crystal & system & method & remark & initial-state Ga 1s binding-energy shift (relative to its element's mean in the defect-free film) [eV] & initial-state Ga 1s binding-energy shift (relative to the same atom without the defect) [eV] \\
\hline
non-crystalline Ga₂O₃ & Ga atom (bonded to 4 O; 2.36 Å from the defect) at interstitial H (charge -1; as a hydroxyl; nearest metals Ga at 2.4 Å, Ga at 2.4 Å, Ga at 2.8 Å, Ga at 3.0 Å and Ga at 3.3 Å) & r2SCAN & not checked against measurements; a learned potential made the glass; metals trap two of the electrons, and in HSE06 such forms are almost never as stable as charge +1; includes a lasting rearrangement of the glass; without the cell's charged background, about 0.2 eV higher per unit of positive charge; with the core hole its sign may differ & 0.41 & 0.05 \\
amorphous InGaZnO4 of low density (5.24 g/cm³) & Ga atom (bonded to 4 O; 3.96 Å from the defect) at interstitial H (charge -1; as a hydroxyl; nearest metals Ga at 2.5 Å, In at 2.6 Å, Zn at 2.8 Å, In at 3.0 Å and In at 3.1 Å) & r2SCAN & not checked against measurements; a learned potential made the glass; metals trap two of the electrons, and in HSE06 such forms are almost never as stable as charge +1; without the cell's charged background, about 0.2 eV higher per unit of positive charge; with the core hole its sign may differ & -0.09 & 0.03 \\